First-principles data

At the r2SCAN level, Al2 C2 O2 P1 Sc3 (R-3m) shows a ΔEf of -1.8 eV atom⁻¹.
At the r2SCAN level, CaPa2N4 (calcium protactinium nitride) (P2/m) shows a ΔEf of -1.6 eV atom⁻¹.
According to r2SCAN, AgAl5S8 (silver aluminum sulfide) (F-43m) has a ΔEf of -1.1 eV atom⁻¹.
At the r2SCAN+rVV10 level, Cs1 P1 Se3 (Pbcm) shows a ΔEf of -0.6 eV atom⁻¹.
According to r2SCAN, double perovskite Sr2GaTaO6 (Fm-3m) has a ΔEf of -3.0 eV atom⁻¹.
According to r2SCAN, As1 K1 Sc2 Te2 (P-3m1) has a ΔEf of -1.5 eV atom⁻¹.
According to r2SCAN, KCuS (Pnma) has a ΔEf of -0.9 eV atom⁻¹.
At the r2SCAN level, the Pd-Pt-Zn compound Pd8Pt11Zn5 (P4/mmm) shows a ΔEf of -0.3 eV atom⁻¹.
At the r2SCAN+rVV10 level, Ba3SbBr3 (Pm-3m) shows a ΔEf of -2.1 eV atom⁻¹.
According to r2SCAN+rVV10, LiAlI4 (lithium aluminum iodide) (Pmn21) has a ΔEf of -0.9 eV atom⁻¹.
At the r2SCAN+rVV10 level, NaCl-type ThC shows a ΔEf of -0.4 eV atom⁻¹. As measured, it has a formation enthalpy of -29.6 kcal/mol, or -0.6418 eV/atom (single crystal, 298 K).
At the rev-vdW-DF2 level, YBiTe (P4/nmm) shows a ΔEf of -1.1 eV atom⁻¹.
According to r2SCAN+rVV10, C1 Li2 O2 Ti2 (R-3m) has a ΔEf of -2.0 eV atom⁻¹.
At the HSE06 level, Al2 O7 Si2 (P-31m) shows a ΔEf of -3.0 eV atom⁻¹. As measured, Al2 O7 Si2 (metakaolinite) has a formation enthalpy of -792.7 kcal/mol (298 K).
According to r2SCAN+rVV10, K3SiF7 (P4/mbm) has a ΔEf of -3.4 eV atom⁻¹.
According to r2SCAN, BiPdS (bismuth palladium sulfide) (P213) has a ΔEf of -0.4 eV atom⁻¹.
At the r2SCAN level, Cs2LiPS4 (Imm2) shows a ΔEf of -1.2 eV atom⁻¹.
At the r2SCAN level, Cl1 Rh1 Se1 (P63mc) shows a ΔEf of -0.7 eV atom⁻¹.
According to r2SCAN+rVV10, Br3 Cl3 In2 Zr1 (R3) has a ΔEf of -1.5 eV atom⁻¹.
According to PBE, the Ba-Cu-Ag compound BaCuAg (Pmma) has a ΔEf of -0.2 eV atom⁻¹.
At the r2SCAN level, Cu1 Hg1 I1 S1 (Pna21) shows a ΔEf of -0.3 eV atom⁻¹.
At the r2SCAN level, NaOH (R3m) shows a ΔEf of -1.4 eV atom⁻¹. Experiment gives NaOH (Cmcm) a formation enthalpy of -425.61 kJ/mol (298.15 K).
At the r2SCAN level, C1 Eu1 N2 (Pnma) shows a ΔEf of -0.9 eV atom⁻¹.
At the r2SCAN+rVV10 level, BaInGe5 (barium indium germanide) (Cmc21) shows a ΔEf of -0.2 eV atom⁻¹.
According to r2SCAN, Rb2BiH (rubidium bismuth hydride) (Cmcm) has a ΔEf of -0.4 eV atom⁻¹.
According to r2SCAN, KCu4Se3 (potassium copper selenide) (P4/mmm) has a ΔEf of -0.5 eV atom⁻¹.
According to r2SCAN, Li2Al5F (lithium aluminum fluoride) (I-4m2) has a ΔEf of -0.8 eV atom⁻¹.
According to r2SCAN, laurionite-type Pb(OH)Br has a ΔEf of -1.2 eV atom⁻¹.
At the r2SCAN+rVV10 level, cubic Rb2S shows a ΔEf of -1.2 eV atom⁻¹. Measurements on it find a formation enthalpy of -83.2 kcal/mol (298 K).
At the r2SCAN level, MgAgAs (magnesium silver arsenide) (F-43m) shows a ΔEf of -0.3 eV atom⁻¹.
According to r2SCAN, the Na-Ca compound NaCa4 (P63/mmc) has a ΔEf of 0.0 eV atom⁻¹.
According to r2SCAN, NaLiF2 (sodium lithium fluoride) (R-3m) has a ΔEf of -3.0 eV atom⁻¹.